At the r2SCAN+rVV10 level, Nb3Te4 (P63/m) shows a rms displacement along one axis at 298 K (Nb) of 0.078 Å and a rms displacement along one axis at 298 K (Te) of 0.079 Å. According to r2SCAN+U, MnSrSbO6 (P312) (remark: without LO-TO splitting) has a highest zone-center phonon frequency of 667 cm-1.